DFT results

Q: What does r2SCAN+rVV10 give for CdHfN2 (I41/amd)?
A: The reciprocal of the direction-averaged inverse hole effective mass is 0.582 mₑ.

Q: What does GGA-PBEsol give for monoclinic Rh$_{10}$SnPb (C2/m, No. 12) (-1% uniaxial strain along [100])?
A: The cell volume per atom is 14.6 Å³/atom.